Simulation summary

CaCu2La (space group #11); DFT-r2SCAN; quadrupole coupling size (La): 28.6 MHz; highest NQR line (La): 6.11 MHz
Cs2GeSTe2 (space group #12); r²SCAN+rVV10; quadrupole coupling size (S): 25.6 MHz; highest NQR line (S): 13.3 MHz
Ir3La2MgSi4 (space group #115); DFT-r2SCAN; quadrupole coupling size (Mg): 2.30 MHz; highest NQR line (Mg): 0.691 MHz
AsBi2Te6Tl3 (space group #12); r²SCAN+rVV10; quadrupole coupling size (As): 6.43 MHz; highest NQR line (As): 3.63 MHz
BaLaPd2Sn4 (space group #38); DFT-r2SCAN; quadrupole coupling size (La): 21.5 MHz; highest NQR line (La): 4.39 MHz
CoCuSc2Sn2 (space group #156); DFT-r2SCAN; quadrupole coupling size (Cu): 1.99 MHz; highest NQR line (Cu): 0.999 MHz
MgNbNi2 (space group P4/mmm); DFT-r2SCAN; quadrupole coupling size (Nb): 16.1 MHz; highest NQR line (Nb): 2.68 MHz; field gradient Vzz (Ni): -0.16 ×10²¹ V/m²; field gradient's asymmetry (Ni): 0.00; quadrupole coupling size (Ni): 0.646 MHz; highest NQR line (Ni): 0.323 MHz
Cr2Rb3ScSe6 (space group #12); r²SCAN+rVV10; quadrupole coupling size (Cr): 0.567 MHz; highest NQR line (Cr): 0.291 MHz
CuIrZn2 (space group #65); DFT-r2SCAN; quadrupole coupling size (Zn): 20.0 MHz; highest NQR line (Zn): 5.45 MHz
C18H18O2S2 (space group #14); r²SCAN+rVV10; quadrupole coupling size (S): 29.8 MHz; highest NQR line (S): 17.1 MHz
CrO6PuZn (space group #163); r²SCAN+U; quadrupole coupling size (Cr): 0.187 MHz; highest NQR line (Cr): 0.094 MHz; field gradient Vzz (O): -5.86 ×10²¹ V/m²; field gradient's asymmetry (O): 0.40; quadrupole coupling size (O): 3.63 MHz; highest NQR line (O): 1.06 MHz
H6K4Ru (space group #167); DFT-r2SCAN; quadrupole coupling size (H): 0.053 MHz; highest NQR line (H): 0.041 MHz